Relaxed structures from a DFT study of C on Al's site next to La on Al's site in Al2O3 (R-3c)

They can include metastable forms and reference structures, such as a clean host or a free molecule. Learned potentials proposed many of the starting structures, and made any amorphous part.

A periodic cell (Al74CLaO114, charge +1), relaxed in DD-r2SCAN (32.2% exact exchange):
190
Lattice="4.7188 10.8976 -4.2966 7.0782 -9.5354 -4.2966 -11.797 -1.3622 -4.2966" pbc="T T T"
O -0.75 -1.468 -11.773
O 1.652 0.075 -11.767
O -0.905 1.402 -11.758
Al -0.005 0.01 -10.9
Al -0.015 -2.716 -10.465
Al 2.359 1.349 -10.458
Al -2.349 1.383 -10.453
O -3.806 -4.097 -9.668
O 0.906 -4.082 -9.673
O -1.646 -2.843 -9.66
O 3.067 -2.816 -9.691
O -3.981 -1.251 -9.699
O 5.458 -1.238 -9.67
O 3.284 -0.002 -9.655
O -3.987 1.257 -9.669
O 5.465 1.252 -9.673
O 3.077 2.823 -9.669
O -3.818 4.114 -9.651
O 0.906 4.072 -9.669
O -1.656 5.353 -9.652
O -1.626 -5.337 -9.648
O 0.719 -1.247 -9.649
O -1.446 0.009 -9.648
O 0.725 1.25 -9.639
O -1.644 2.854 -9.637
Al 0.006 -5.458 -8.823
Al -4.708 -5.44 -8.821
Al -2.368 -1.369 -8.83
Al 2.363 -1.358 -8.816
Al 7.085 -1.329 -8.839
Al -4.711 2.73 -8.83
Al -0.004 2.729 -8.814
Al 4.725 2.716 -8.841
Al -2.374 6.817 -8.838
Al -4.716 0.001 -8.365
Al 2.363 4.076 -8.351
Al -4.776 -8.079 -8.303
Al -2.354 -4.094 -8.335
Al 2.311 -4.069 -8.35
Al 9.411 -0.059 -8.299
Al -0.004 -0.006 -8.308
Al 4.728 -0.001 -8.347
Al -2.365 4.096 -8.33
Al -4.651 8.174 -8.285
O -3.098 -0.124 -7.553
O -0.901 -9.543 -7.497
O -3.105 -8.334 -7.536
O -5.468 -6.659 -7.471
O -0.73 -6.718 -7.513
O 1.436 -5.463 -7.521
O -3.274 -5.446 -7.495
O -5.442 -4.191 -7.516
O -0.711 -4.215 -7.525
O 3.877 -4.143 -7.491
O -3.093 -2.625 -7.532
O 1.614 -2.598 -7.53
O 6.346 -2.549 -7.53
O -5.605 -1.376 -7.534
O -0.925 -1.383 -7.541
O 3.8 -1.355 -7.525
O 8.522 -1.393 -7.509
O 1.634 -0.095 -7.501
O 6.383 -0.083 -7.543
O -5.428 1.48 -7.527
O -0.724 1.48 -7.508
O 4.014 1.473 -7.544
O 8.756 1.48 -7.546
O -3.26 2.721 -7.499
O 1.442 2.724 -7.507
O 6.182 2.729 -7.524
O -5.414 3.996 -7.522
O -0.725 3.974 -7.497
O 4.009 3.968 -7.533
O 8.68 3.993 -7.464
O 1.617 5.523 -7.498
O -7.81 5.562 -7.503
O -3.103 5.584 -7.533
O -5.662 6.844 -7.546
O -0.923 6.809 -7.529
O -3.057 8.075 -7.505
Al -2.368 -6.824 -6.683
Al 2.369 -6.811 -6.681
Al 9.431 -2.755 -6.654
Al -4.719 -2.734 -6.69
Al -0.012 -2.728 -6.689
Al 4.704 -2.712 -6.69
Al -2.359 1.316 -6.702
Al -7.062 1.362 -6.697
Al 2.38 1.376 -6.695
Al 7.099 1.371 -6.69
Al 4.713 5.432 -6.683
Al -4.723 5.465 -6.679
Al -0.023 5.452 -6.686
Al -2.336 9.545 -6.657
Al -7.109 -6.781 -6.646
Al 2.385 -9.538 -6.212
Al -0.005 -5.465 -6.207
Al -4.729 -5.447 -6.194
Al 4.677 -5.395 -6.167
Al -7.07 -1.368 -6.226
Al -2.37 -1.402 -6.224
Al 2.343 -1.358 -6.201
Al 7.078 -1.364 -6.21
Al -9.386 2.72 -6.16
Al -4.72 2.73 -6.211
Al -0.003 2.709 -6.204
Al 4.752 2.725 -6.231
Al -2.361 6.829 -6.214
Al 2.358 6.791 -6.219
Al 7.054 6.845 -6.2
O -1.68 0.068 -5.465
O 3.12 -8.069 -5.367
O 0.924 -6.823 -5.371
O -1.644 -5.586 -5.37
O -4.013 -3.992 -5.366
O 0.732 -4.005 -5.367
O -8.808 -3.907 -5.355
O -1.469 -2.801 -5.436
O -6.187 -2.731 -5.378
O 3.265 -2.704 -5.35
O -8.751 -1.48 -5.366
O -4.012 -1.502 -5.378
O 0.715 -1.51 -5.394
O 5.451 -1.468 -5.382
O -6.364 0.094 -5.369
O 3.131 0.113 -5.415
O -3.842 1.341 -5.382
O 5.66 1.365 -5.388
O -6.347 2.604 -5.358
O 3.131 2.612 -5.429
O -4.013 4.209 -5.373
O 5.46 4.214 -5.384
O -1.458 5.481 -5.415
O 3.285 5.455 -5.361
O 0.726 6.71 -5.367
O 5.424 6.742 -5.36
O 3.07 8.294 -5.357
O 1.009 9.578 -5.363
O 3.064 -5.554 -5.345
O 7.872 -5.589 -5.26
O 5.429 -3.949 -5.338
O -8.513 1.33 -5.334
O 0.889 1.395 -5.288
O -1.619 2.63 -5.295
O 0.714 4.155 -5.268
O 5.574 -6.752 -5.243
Al 4.768 -0.006 -4.552
Al -2.375 -4.115 -4.55
Al 2.363 -4.07 -4.523
Al -9.36 -0.031 -4.452
Al -4.756 -0.05 -4.538
Al 2.45 4.078 -4.525
Al -2.407 4.158 -4.529
Al 4.645 8.127 -4.473
Al 4.69 -8.076 -4.439
Al -0.058 -0.154 -4.405
Al -0.005 -2.824 -4.091
Al -4.733 -2.746 -4.069
Al 4.724 -2.72 -4.058
Al -2.491 1.287 -4.132
Al 2.471 1.299 -4.125
Al -7.058 1.366 -4.052
Al 0.001 5.541 -4.073
Al 4.761 5.467 -4.053
Al 2.337 -6.786 -4.047
O -0.775 -1.481 -3.332
O 1.502 0.026 -3.314
O -1.058 0.835 -3.293
O 1.627 -5.316 -3.209
O -0.936 -4.15 -3.231
O 3.79 -4.061 -3.198
O -3.107 -2.888 -3.228
O 1.619 -2.81 -3.193
O -5.456 -1.279 -3.221
O 4.012 -1.247 -3.228
O -3.34 -0.072 -3.231
O -5.433 1.245 -3.216
O 4.077 1.222 -3.242
O -3.062 2.837 -3.207
O 2.077 2.811 -3.233
O 3.916 4.161 -3.188
O -1.111 4.428 -3.231
O 1.626 5.3 -3.191
La -0.034 2.575 -2.905
Al -2.31 -1.428 -2.513
Al 2.356 -1.281 -2.486
O 0.64 -1.145 -1.013
C -0.02 -0.042 -0.991
O -1.303 -0.052 -0.95
O 0.607 1.061 -0.936

A periodic cell (Al74CLaO114, net moment 1 μB), relaxed in DD-r2SCAN (32.2% exact exchange):
190
Lattice="4.7188 10.8976 -4.2966 7.0782 -9.5354 -4.2966 -11.797 -1.3622 -4.2966" pbc="T T T"
O -0.737 -1.46 -11.803
O 1.629 0.11 -11.806
O -0.916 1.369 -11.813
Al -0.013 0.011 -10.972
Al -0.026 -2.715 -10.49
Al -2.369 1.373 -10.509
Al 2.362 1.355 -10.507
O -1.68 -5.355 -9.659
O -3.833 -4.092 -9.697
O 0.73 -4.139 -9.7
O -1.672 -2.831 -9.668
O -3.99 -1.248 -9.653
O 5.64 -0.938 -9.653
O 3.276 -0.016 -9.667
O -3.996 1.256 -9.655
O 0.715 1.261 -9.664
O 5.427 1.356 -9.687
O -1.636 2.83 -9.666
O 3.08 2.835 -9.678
O -3.811 4.055 -9.686
O 0.918 4.091 -9.677
O -1.639 5.328 -9.666
O 2.6 -2.796 -9.647
O 0.631 -1.205 -9.645
O -1.479 0.029 -9.642
Al -4.738 -5.463 -8.851
Al 0 2.734 -8.866
Al -0.044 -5.475 -8.835
Al -2.37 -1.364 -8.821
Al 2.237 -1.303 -8.783
Al 7.165 -1.287 -8.804
Al -4.735 2.72 -8.819
Al 4.724 2.764 -8.838
Al -2.367 6.799 -8.738
Al 2.325 -4.149 -8.352
Al 9.464 0.033 -8.351
Al 4.759 0.065 -8.367
Al -2.374 4.084 -8.362
Al 2.395 4.067 -8.393
Al -4.733 -8.171 -8.35
Al -2.376 -4.09 -8.348
Al -4.73 -0.004 -8.35
Al -0.048 0.02 -8.346
Al -4.714 8.17 -8.349
O 6.327 -2.654 -7.637
O 3.836 -1.382 -7.603
O 1.491 2.687 -7.554
O -5.478 3.944 -7.564
O -3.17 5.509 -7.588
O 1.712 5.549 -7.559
O -0.823 6.729 -7.564
O -3.082 8.124 -7.564
O -0.922 -9.523 -7.528
O -3.093 -8.282 -7.527
O -5.447 -6.701 -7.526
O -0.738 -6.71 -7.53
O -3.291 -5.457 -7.538
O 1.407 -5.464 -7.506
O -5.448 -4.204 -7.534
O -0.758 -4.198 -7.498
O 3.952 -4.092 -7.502
O -3.092 -2.618 -7.521
O 1.594 -2.605 -7.454
O -5.628 -1.378 -7.52
O -0.938 -1.35 -7.5
O 8.528 -1.367 -7.525
O -3.101 -0.125 -7.511
O 1.616 -0.103 -7.507
O 6.384 -0.096 -7.472
O -5.419 1.464 -7.508
O -0.732 1.484 -7.477
O 4.015 1.477 -7.52
O 8.723 1.479 -7.505
O -3.242 2.727 -7.481
O 6.172 2.733 -7.502
O -0.678 3.943 -7.537
O 4.005 3.975 -7.528
O 8.723 3.981 -7.523
O -7.832 5.562 -7.545
O -5.682 6.812 -7.543
Al 0.13 5.386 -6.799
Al -7.082 -6.808 -6.681
Al -2.366 -6.81 -6.703
Al 2.335 -6.824 -6.668
Al -4.721 -2.734 -6.677
Al -0.027 -2.728 -6.668
Al 9.453 -2.724 -6.662
Al -2.398 1.317 -6.708
Al 2.411 1.33 -6.678
Al -7.049 1.352 -6.68
Al 7.097 1.38 -6.665
Al -4.839 5.409 -6.708
Al 4.736 5.446 -6.688
Al -2.347 9.563 -6.724
Al 4.704 -2.726 -6.642
Al 4.621 -5.45 -6.328
Al 0.147 2.689 -6.269
Al 2.353 -9.526 -6.197
Al -4.73 -5.445 -6.215
Al -0.001 -5.439 -6.214
Al -7.072 -1.381 -6.192
Al -2.364 -1.358 -6.194
Al 2.327 -1.395 -6.182
Al 7.086 -1.336 -6.19
Al -9.426 2.703 -6.208
Al 4.751 2.716 -6.215
Al -4.693 2.787 -6.156
Al 2.397 6.818 -6.225
Al 7.088 6.811 -6.192
La -2.393 6.667 -5.597
O 0.907 -6.789 -5.366
O 5.646 -6.794 -5.392
O -1.631 -5.564 -5.388
O 7.79 -5.567 -5.411
O 3.059 -5.546 -5.364
O -8.713 -3.972 -5.369
O -3.972 -3.979 -5.397
O 0.709 -3.97 -5.355
O 5.446 -4.006 -5.427
O -6.151 -2.742 -5.361
O -1.451 -2.711 -5.362
O -8.722 -1.465 -5.385
O -3.987 -1.467 -5.369
O 5.449 -1.488 -5.387
O -6.342 0.1 -5.374
O 3.105 0.073 -5.388
O -1.641 0.16 -5.37
O 0.959 1.337 -5.372
O -8.522 1.351 -5.376
O -3.754 1.406 -5.352
O 5.643 1.353 -5.362
O -6.363 2.594 -5.37
O 3.134 2.567 -5.372
O 0.923 4.148 -5.442
O 5.437 4.187 -5.382
O -4.135 4.301 -5.426
O 3.292 5.449 -5.378
O 0.697 6.673 -5.4
O 5.443 6.7 -5.377
O 3.084 8.285 -5.371
O 0.966 9.571 -5.36
O 3.058 -8.078 -5.325
O 3.273 -2.705 -5.335
O 0.703 -1.461 -5.346
O -1.171 4.899 -5.265
O -1.405 2.666 -5.197
Al 4.717 -8.148 -4.551
Al -2.343 -4.088 -4.556
C -1.53 3.831 -4.566
Al 2.351 -4.089 -4.525
Al -9.432 -0.007 -4.532
Al -4.709 0.003 -4.53
Al -0.007 0.009 -4.522
Al 4.73 -0.013 -4.526
Al 2.46 4.033 -4.545
Al 4.719 8.169 -4.531
Al 2.366 -6.805 -4.055
Al -4.715 -2.742 -4.06
Al 2.38 1.332 -4.051
Al -7.074 1.361 -4.066
Al 0.182 5.463 -4.075
Al 4.71 5.456 -4.074
Al 0.01 -2.718 -4.048
Al 4.71 -2.735 -4.043
Al -2.4 1.384 -3.977
O -0.843 3.974 -3.346
O 1.641 -5.337 -3.219
O -0.899 -4.082 -3.223
O 3.807 -4.09 -3.221
O -3.075 -2.846 -3.215
O 1.64 -2.834 -3.215
O -0.728 -1.254 -3.217
O 4.007 -1.256 -3.218
O -5.424 -1.241 -3.24
O -3.274 -0.013 -3.214
O 1.452 -0.011 -3.22
O -5.443 1.248 -3.232
O -0.714 1.229 -3.205
O 4.012 1.24 -3.224
O 1.657 2.81 -3.22
O 3.822 4.071 -3.229
O 1.693 5.328 -3.215
O -3.116 2.743 -3.087
Al -2.357 -1.361 -2.382
Al 2.37 -1.371 -2.373
Al 0.04 2.645 -2.337
Al 0.006 -0.026 -1.903
O 0.911 -1.366 -1.072
O -1.621 -0.097 -1.066
O 0.729 1.453 -1.063

A periodic cell (Al74CLaO114, charge +2, net moment 1 μB), relaxed in r2SCAN:
190
Lattice="4.7594 10.9914 -4.332 7.1392 -9.6175 -4.332 -11.8986 -1.3739 -4.332" pbc="T T T"
O -0.758 -1.484 -11.868
O 1.667 0.074 -11.866
O -0.917 1.414 -11.85
Al -0.004 0.008 -10.993
Al -0.013 -2.743 -10.546
Al -2.37 1.395 -10.529
Al 2.381 1.361 -10.54
O 0.918 -4.12 -9.752
O 3.098 -2.847 -9.769
O -4.018 -1.263 -9.776
O 5.509 1.264 -9.752
O -1.64 -5.384 -9.727
O -3.838 -4.135 -9.748
O -1.659 -2.87 -9.738
O 0.726 -1.26 -9.728
O 5.505 -1.251 -9.75
O -1.457 0.008 -9.724
O 3.313 -0.003 -9.734
O -4.022 1.268 -9.745
O 0.732 1.26 -9.72
O -1.659 2.881 -9.715
O 3.103 2.851 -9.749
O 0.914 4.11 -9.749
O -3.853 4.152 -9.731
O -1.671 5.399 -9.734
Al -4.753 -5.486 -8.898
Al 0.008 -5.505 -8.897
Al -2.388 -1.383 -8.907
Al 2.386 -1.375 -8.9
Al 7.14 -1.349 -8.908
Al 4.766 2.743 -8.915
Al -4.753 2.755 -8.907
Al -0.003 2.753 -8.896
Al -2.396 6.874 -8.913
Al -4.819 -8.154 -8.357
Al -2.377 -4.132 -8.404
Al 2.343 -4.112 -8.418
Al -4.758 0.002 -8.432
Al -0.001 -0.007 -8.381
Al 4.771 -0.001 -8.416
Al -2.386 4.133 -8.398
Al 2.384 4.114 -8.419
Al 9.488 -0.058 -8.35
Al -4.688 8.24 -8.346
O -0.908 -9.624 -7.559
O -3.133 -8.404 -7.602
O -0.735 -6.773 -7.574
O -3.305 -5.502 -7.567
O 1.454 -5.509 -7.58
O -0.72 -4.251 -7.584
O -5.49 -4.227 -7.58
O 3.934 -4.197 -7.556
O -3.116 -2.65 -7.588
O 1.637 -2.624 -7.594
O 6.403 -2.585 -7.589
O -5.658 -1.385 -7.595
O -0.929 -1.392 -7.596
O 3.837 -1.371 -7.588
O 8.592 -1.406 -7.571
O -3.123 -0.129 -7.612
O 1.649 -0.096 -7.561
O 6.437 -0.089 -7.604
O -5.475 1.493 -7.589
O -0.728 1.493 -7.57
O 4.053 1.49 -7.608
O 8.826 1.493 -7.603
O -3.284 2.746 -7.557
O 1.455 2.747 -7.568
O 6.233 2.756 -7.583
O -5.463 4.028 -7.581
O -0.732 4.007 -7.553
O 4.042 4.011 -7.592
O -7.879 5.606 -7.565
O -3.128 5.63 -7.594
O 1.637 5.575 -7.56
O -5.712 6.902 -7.608
O -0.932 6.865 -7.591
O -3.08 8.144 -7.566
O -5.52 -6.717 -7.539
O 8.755 4.032 -7.526
Al -4.761 -2.757 -6.751
Al -0.006 -2.758 -6.761
Al -2.381 1.327 -6.779
Al -7.119 1.374 -6.75
Al 2.414 1.388 -6.772
Al -2.387 -6.882 -6.74
Al 2.389 -6.87 -6.733
Al -7.176 -6.835 -6.702
Al 9.513 -2.776 -6.711
Al 4.751 -2.741 -6.747
Al 7.155 1.382 -6.745
Al -4.762 5.51 -6.737
Al -0.022 5.501 -6.744
Al 4.754 5.492 -6.74
Al -2.356 9.625 -6.714
Al 2.393 -9.609 -6.256
Al -0.003 -5.511 -6.254
Al -7.134 -1.38 -6.276
Al -2.393 -1.411 -6.276
Al 2.383 -1.376 -6.266
Al 7.139 -1.377 -6.256
Al -0.004 2.744 -6.264
Al -4.763 2.755 -6.262
Al 4.793 2.756 -6.277
Al 2.373 6.845 -6.264
Al -2.378 6.883 -6.262
Al -4.772 -5.493 -6.246
Al 4.726 -5.448 -6.211
Al -9.467 2.751 -6.209
Al 7.112 6.911 -6.246
O -1.472 -2.805 -5.461
O -1.681 0.082 -5.508
O 3.154 0.117 -5.465
O 3.147 2.633 -5.468
O -1.466 5.519 -5.451
O 3.144 -8.139 -5.407
O 0.933 -6.878 -5.413
O -1.656 -5.626 -5.412
O 3.095 -5.603 -5.391
O -4.046 -4.025 -5.414
O 0.737 -4.03 -5.411
O 5.477 -3.989 -5.385
O -8.886 -3.937 -5.4
O -6.241 -2.753 -5.423
O 3.294 -2.731 -5.398
O -8.834 -1.491 -5.416
O -4.044 -1.511 -5.42
O 0.731 -1.526 -5.447
O 5.496 -1.483 -5.427
O -6.426 0.095 -5.414
O -8.595 1.343 -5.384
O -3.879 1.345 -5.434
O 5.705 1.379 -5.431
O -6.404 2.625 -5.403
O -4.039 4.236 -5.412
O 5.503 4.254 -5.426
O 3.313 5.507 -5.41
O 0.731 6.765 -5.41
O 5.468 6.801 -5.403
O 3.092 8.372 -5.411
O 1.011 9.661 -5.408
O 5.629 -6.83 -5.299
O 7.924 -5.654 -5.331
O 0.878 1.407 -5.328
O -1.619 2.631 -5.308
O 0.723 4.19 -5.318
Al -2.399 -4.148 -4.589
Al 2.383 -4.106 -4.566
Al -4.809 -0.055 -4.579
Al 0.004 -0.121 -4.562
Al 4.811 -0.007 -4.595
Al 2.462 4.126 -4.573
Al -2.418 4.187 -4.564
Al 4.721 -8.147 -4.465
Al -9.437 -0.032 -4.486
Al 4.68 8.192 -4.506
Al -2.54 1.3 -4.184
Al 2.504 1.316 -4.167
Al 2.354 -6.841 -4.074
Al -4.783 -2.773 -4.106
Al -0.001 -2.821 -4.134
Al 4.763 -2.742 -4.088
Al -7.122 1.381 -4.082
Al 4.8 5.509 -4.082
Al 0.005 5.578 -4.102
O -0.854 -1.403 -3.392
O 1.501 0.036 -3.359
O -0.942 -4.143 -3.251
O -3.145 -2.917 -3.255
O 4.042 -1.251 -3.259
O -1.058 0.752 -3.294
O 4.102 1.241 -3.267
O 2.053 2.848 -3.263
O 1.638 -5.349 -3.239
O 3.812 -4.087 -3.225
O 1.61 -2.807 -3.214
O -5.498 -1.286 -3.248
O -3.359 -0.062 -3.25
O -5.478 1.256 -3.243
O -3.076 2.838 -3.229
O 3.935 4.183 -3.221
O -1.089 4.419 -3.249
O 1.646 5.349 -3.221
La -0.032 2.543 -2.906
Al -2.397 -1.46 -2.499
Al 2.375 -1.278 -2.507
O 0.633 -1.162 -1.033
C -0.028 -0.049 -0.988
O -1.324 -0.051 -0.944
O 0.609 1.065 -0.94

A periodic cell (Al74CLaO114, charge +1), relaxed in r2SCAN:
190
Lattice="4.7594 10.9914 -4.332 7.1392 -9.6175 -4.332 -11.8986 -1.3739 -4.332" pbc="T T T"
O -0.758 -1.482 -11.869
O 1.669 0.075 -11.864
O -0.914 1.416 -11.854
Al -0.005 0.01 -10.993
Al -0.016 -2.74 -10.548
Al -2.369 1.395 -10.535
Al 2.379 1.36 -10.541
O 0.915 -4.117 -9.753
O 3.093 -2.84 -9.771
O -4.016 -1.262 -9.78
O 5.513 1.262 -9.753
O -1.641 -5.384 -9.727
O -3.838 -4.132 -9.747
O -1.66 -2.869 -9.739
O 0.725 -1.258 -9.729
O 5.505 -1.249 -9.75
O -1.459 0.009 -9.728
O 3.313 -0.002 -9.734
O -4.021 1.267 -9.749
O 0.731 1.261 -9.719
O 3.104 2.847 -9.749
O -1.659 2.879 -9.716
O 0.914 4.107 -9.749
O -3.851 4.15 -9.73
O -1.67 5.399 -9.732
Al -4.749 -5.485 -8.895
Al 0.005 -5.505 -8.898
Al -2.388 -1.38 -8.905
Al 2.383 -1.371 -8.891
Al 7.145 -1.342 -8.913
Al 4.766 2.739 -8.916
Al -4.752 2.753 -8.905
Al -0.003 2.753 -8.889
Al -2.393 6.875 -8.912
Al -4.817 -8.146 -8.368
Al -2.374 -4.129 -8.401
Al 2.333 -4.105 -8.416
Al 9.49 -0.06 -8.365
Al -4.757 0.002 -8.432
Al -0.004 -0.007 -8.374
Al 4.769 -0.001 -8.414
Al -2.385 4.131 -8.396
Al 2.383 4.112 -8.417
Al -4.69 8.243 -8.35
O -0.908 -9.625 -7.559
O -3.132 -8.406 -7.598
O -0.736 -6.776 -7.575
O -3.302 -5.492 -7.555
O 1.449 -5.509 -7.582
O -0.717 -4.251 -7.587
O -5.489 -4.226 -7.579
O 3.913 -4.179 -7.553
O -3.12 -2.647 -7.594
O 1.629 -2.62 -7.592
O 6.401 -2.574 -7.591
O -5.654 -1.387 -7.596
O -0.932 -1.394 -7.603
O 3.833 -1.367 -7.587
O 8.594 -1.406 -7.57
O -3.125 -0.125 -7.616
O 1.649 -0.096 -7.563
O 6.438 -0.085 -7.605
O -5.475 1.493 -7.589
O -0.729 1.493 -7.571
O 4.049 1.486 -7.607
O 8.831 1.493 -7.609
O -3.289 2.744 -7.561
O 1.455 2.747 -7.57
O 6.235 2.752 -7.586
O -5.462 4.03 -7.583
O -0.731 4.008 -7.559
O 4.044 4.002 -7.595
O -7.878 5.609 -7.564
O -3.129 5.632 -7.595
O 1.631 5.57 -7.56
O -5.711 6.903 -7.609
O -0.931 6.867 -7.591
O -3.082 8.144 -7.566
O -5.515 -6.715 -7.531
O 8.754 4.028 -7.524
Al -2.379 1.327 -6.76
Al -7.123 1.374 -6.755
Al 2.401 1.388 -6.752
Al -2.388 -6.883 -6.74
Al 2.389 -6.87 -6.738
Al -7.172 -6.839 -6.702
Al -4.76 -2.757 -6.748
Al -0.012 -2.751 -6.745
Al 9.512 -2.779 -6.71
Al 4.744 -2.736 -6.748
Al 7.16 1.382 -6.748
Al -4.763 5.511 -6.736
Al -0.024 5.498 -6.743
Al 4.753 5.479 -6.74
Al -2.355 9.627 -6.714
Al 2.407 -9.62 -6.26
Al -0.004 -5.512 -6.256
Al -7.131 -1.379 -6.275
Al -2.39 -1.414 -6.273
Al 7.139 -1.376 -6.259
Al -0.003 2.732 -6.251
Al 4.792 2.748 -6.28
Al -4.76 2.753 -6.26
Al 2.378 6.848 -6.268
Al -2.381 6.888 -6.263
Al -4.77 -5.494 -6.243
Al 4.719 -5.443 -6.216
Al 2.363 -1.37 -6.249
Al -9.471 2.743 -6.208
Al 7.114 6.905 -6.249
O -1.482 -2.825 -5.482
O -1.695 0.069 -5.51
O 3.158 0.115 -5.46
O 3.157 2.634 -5.473
O -1.47 5.527 -5.46
O 3.147 -8.138 -5.411
O 0.932 -6.881 -5.415
O -1.657 -5.634 -5.414
O 3.091 -5.601 -5.389
O -4.048 -4.026 -5.41
O 0.738 -4.039 -5.41
O 5.476 -3.984 -5.383
O -8.883 -3.941 -5.399
O -6.24 -2.754 -5.423
O 3.293 -2.727 -5.394
O -8.825 -1.493 -5.41
O -4.046 -1.515 -5.422
O 0.721 -1.523 -5.439
O 5.497 -1.48 -5.427
O -6.419 0.096 -5.413
O -8.588 1.341 -5.379
O -3.875 1.352 -5.426
O 5.709 1.377 -5.432
O -6.402 2.626 -5.402
O -4.047 4.245 -5.417
O 5.506 4.25 -5.428
O 3.313 5.501 -5.406
O 0.732 6.767 -5.411
O 5.47 6.799 -5.403
O 3.096 8.365 -5.402
O 1.018 9.659 -5.407
O 5.621 -6.809 -5.284
O 7.938 -5.635 -5.302
O 0.896 1.405 -5.333
O -1.635 2.654 -5.342
O 0.721 4.192 -5.314
Al -2.395 -4.15 -4.59
Al 2.384 -4.105 -4.562
Al -4.796 -0.05 -4.576
Al 4.809 -0.006 -4.592
Al 2.469 4.112 -4.564
Al -2.426 4.192 -4.569
Al 4.73 -8.143 -4.476
Al -9.439 -0.032 -4.489
Al 4.683 8.196 -4.51
Al -0.056 -0.153 -4.443
Al -2.512 1.301 -4.165
Al 2.489 1.31 -4.157
Al 2.357 -6.844 -4.078
Al -4.774 -2.77 -4.101
Al -0.006 -2.846 -4.121
Al 4.765 -2.744 -4.089
Al -7.119 1.378 -4.084
Al 4.801 5.513 -4.084
Al 0.002 5.586 -4.104
O -0.783 -1.49 -3.362
O -0.945 -4.185 -3.257
O -3.134 -2.914 -3.255
O 4.048 -1.258 -3.255
O -3.366 -0.071 -3.255
O 1.515 0.025 -3.343
O -1.064 0.847 -3.322
O 4.11 1.233 -3.268
O 2.09 2.837 -3.261
O -1.119 4.46 -3.258
O 1.641 -5.36 -3.235
O 3.822 -4.095 -3.225
O 1.632 -2.832 -3.217
O -5.501 -1.29 -3.248
O -5.479 1.255 -3.242
O -3.09 2.861 -3.234
O 3.948 4.195 -3.215
O 1.641 5.347 -3.217
La -0.035 2.594 -2.92
Al -2.33 -1.443 -2.537
Al 2.378 -1.29 -2.509
O 0.645 -1.157 -1.023
O -1.316 -0.05 -0.96
C -0.02 -0.041 -0.999
O 0.615 1.072 -0.942
